Computed values

BeSbF5 (P21/c) was studied in r2SCAN+rVV10, where its crystallographic density Dx equals 3.89 g/cm^3, its E_compound − E_competing phases equals 32 meV/atom and its E_coh equals 4.50 eV per atom.